Computed values

crystal; space group; case; functional; result
magnesium orthostannate (Mg2SnO4); Pbam; on the lattice of Cd2SnO4; DD-r²SCANH; computed smallest valence-to-conduction band gap at the same k-point 5.143 eV
Ag2I4Te; I4/m; -; r2SCAN meta-GGA; electron effective mass m* 0.76 m_e
Al4NP3; Amm2; -; GFN1-xTB (tight binding); "Hill-averaged shear modulus GH 33.78 GPa; VRH-averaged elastic modulus E 87.62 GPa; VRH Poisson's ratio 0.297; empirically estimated Vickers hardness 5.101 GPa; longitudinal wave speed cL in a polycrystal 7.126 km s⁻¹; transverse sound velocity vt of the polycrystalline aggregate 3.829 km s⁻¹"
GeNi2Sc2; Immm; +3% biaxial strain in the (010) plane; r2SCAN meta-GGA; "a 4.132 Å; unit-cell parameter b 4.936 Å; unit-cell edge length c 7.976 Å; D_calc 5.714 g/cm³; nearest-neighbor distance averaged over all atoms 2.522 Å; shortest bond length from Ni to its first coordination sphere 2.351 Å"